crystal & space group & case & functional & result \\
\hline
C7H3ClN2O2 & P-1, no. 2 & +1.6% strain along [010], no Poisson relaxation & HSE06+D3 & mean NN distance 1.222 Å; shortest bond length from O to its first coordination sphere 1.221 Å; maximum first-shell O–neighbour separation r_max 1.221 Å \\
B1 Sn3 Zr5 & P63/mcm, no. 193 & +1% strain along [1-100], no Poisson relaxation & r2SCAN meta-GGA & mean NN distance 2.725 Å; shortest bond length from Sn to its first coordination sphere 2.973 Å; maximum first-shell Sn–neighbour separation r_max 3.731 Å \\
Au2 Cu1 Mg3 Y3 & P-62m, no. 189 & +2.4% equibiaxial strain in (11-20), other strain components zero & r2SCAN meta-GGA & mean NN distance 2.906 Å; shortest bond length from Cu to its first coordination sphere 2.737 Å; maximum first-shell Cu–neighbour separation r_max 2.758 Å \\
Au1 Sn2 Sr1 & Cmcm, no. 63 & +2% strain along [100], no Poisson relaxation & r2SCAN meta-GGA & mean NN distance 2.945 Å; shortest bond length from Au to its first coordination sphere 2.686 Å; maximum first-shell Au–neighbour separation r_max 2.856 Å \\